First-principles data

With LAK, we obtain for VCl3 (R-3) a V spin magnetic moment ms of 1.76 μB.

Calculations on Heusler Ru2VSi with BLYP yield a V spin magnetic moment ms of 0.87 μB.

With r2SCAN0, we obtain for MoPt2-type VPt2 a V spin magnetic moment ms of 1.83 μB.

With LDA, we obtain for C40 VSi2 (P6422) a V spin magnetic moment ms of 0.00 μB.

With PBEsol, we obtain for VCo3 (P63/mmc) a V spin magnetic moment ms of 0.00 μB and a Co spin magnetic moment ms of 0.00 μB.

With PBE+D3, we obtain for Sr2(VO)3(SeO3)5 (Pnma) a V spin magnetic moment ms of 0.65 μB.

Calculations on BaV6O11 (P63/mmc) with PBE0 yield a V spin magnetic moment ms of 1.53 μB.

With r2SCAN+U+rVV10, we obtain for VOCl (Pmmn) a V spin magnetic moment ms of 1.51 μB. Measurements on it find an ordered moment of 1.48 μB (orthorhombic, for V, 4 K).

With optB86b-vdW, we obtain for NaV2O4 (C2/c) a V spin magnetic moment ms of 0.00 μB.

Calculations on A15 V3Ga with r2SCAN yield a V spin magnetic moment ms of 1.19 μB.

Calculations on rock-salt VN (Fm-3m) with optB86b-vdW yield a V spin magnetic moment ms of 0.00 μB.

With SCAN, we obtain for V2CAs MAX phase a V spin magnetic moment ms of 0.00 μB.

With r2SCANh, we obtain for D022 VNi3 (I4/mmm) a V spin magnetic moment ms of 0.00 μB and a Ni spin magnetic moment ms of 0.00 μB.

With r2SCAN, we obtain for LaVI5O16 (P21/c) a V spin magnetic moment ms of 0.70 μB.

Calculations on rock-salt VO (Fm-3m) with rev-vdW-DF2 yield a V spin magnetic moment ms of 1.73 μB.

With r2SCAN+rVV10, we obtain for corundum-type V2O3 a V spin magnetic moment ms of 1.35 μB. As measured, V2O3 (R-3c) has an ordered moment of 1.2 μB (for V).